{"compound": "NbW3", "space_group": "Immm", "method": "r2SCAN", "bulk modulus [GPa]": 282}
{"compound": "Sn2Si5GeC2", "space_group": "Cm", "method": "PET-OMAD-S (machine-learned potential)", "bulk modulus [GPa]": 86}
{"compound": "InBiTe2", "space_group": "R-3m", "method": "PET-OMat-S (machine-learned potential)", "bulk modulus [GPa]": 25}
{"compound": "RbLi2F3", "space_group": "I4/mmm", "method": "PBEsol", "bulk modulus [GPa]": 49}
{"compound": "TaCrMo4C4", "space_group": "P2/m", "method": "r2SCAN", "bulk modulus [GPa]": 278}
{"compound": "ordered Hg0.5Zn0.5S", "space_group": "Pmc21", "method": "Stillinger-Weber (force field)", "bulk modulus [GPa]": 73}
{"compound": "VNi2Si3", "space_group": "P-4m2", "method": "PBEsol", "bulk modulus [GPa]": 172}
{"compound": "Co3Cu", "space_group": "R-3m", "method": "PBEsol", "bulk modulus [GPa]": 218}